Simulation summary

We ran SCAN+rVV10 on ordered HgSe0.5Te0.5 (space group I-42d, no. 122) and found that its calculated band gap is 0.0 eV. When Ba2LaO6Ta (space group C2/m, no. 12) (external pressure of 10 GPa) is calculated with HLE17, the calculated band gap is 3.9 eV. When ordered Mg0.5Hg0.5S0.25Te0.75 (space group Pmm2, no. 25) is calculated with DFT (r2SCAN), the calculated band gap is 0.8 eV. We ran r²SCAN+D3(BJ) on ordered K0.5Rb0.5Au (space group P4/mmm, no. 123) (remark: doubtful: the gap is so narrow that the bands may be crossed or inverted) and found that its calculated band gap is 0.0 eV. We ran hybrid DFT (HSE06) on CuGe2P3 (space group Cm, no. 8) (remark: doubtful) and found that its calculated band gap is 0.5 eV. As measured, CuGe2P3 (phase not stated) has a band gap of 0.9 eV (298 K). We ran hybrid DFT (HSE06) on AsSeSn2 (space group R-3m, no. 166) and found that its calculated band gap is 0.0 eV. When GaMnO3 (space group P63/mmc, no. 194) is calculated with DFT (LDA), the calculated band gap is 0.0 eV. When CsS3Si (space group P-1, no. 2) (at the lattice parameters of CsSiSe3) is calculated with hybrid DFT (HSE06), the calculated band gap is 3.6 eV. We ran DFT-PBEsol on Ir5Pt (space group Cmmm, no. 65) (ε_biax = +2% in the (001) plane) and found that its calculated band gap is 0.0 eV. We ran DD-RSH-CAM on BS3Y (space group C2/m, no. 12) (ε_biax = +0.75% in the (001) plane) and found that its calculated band gap is 2.6 eV. When IrPtW2 (space group Amm2, no. 38) (at the lattice parameters of W2PtAg) is calculated with hybrid DFT (HSE06), the calculated band gap is 0.0 eV. When RuNi (space group P3m1) is calculated with r²SCAN-L, the calculated band gap is 0.0 eV. When In3Te4 (space group R-3m, no. 166) (ε_biax = -1% in the (0001) plane) is calculated with HSE06+D3(BJ), the calculated band gap is 0.0 eV. When ordered In0.5Al0.5P0.5Sb0.5 (space group R3m, no. 160) (at the lattice parameters of InAlAsSb) is calculated with HISS, the calculated band gap is 0.6 eV. When BiInO3 (space group R3c, no. 161) is calculated with DD-RSH-CAM, the calculated band gap is 4.8 eV. We ran AM05 on AgAsIn2S2 (space group I-4m2, no. 119) (external pressure of 4 GPa) and found that its calculated band gap is 0.0 eV.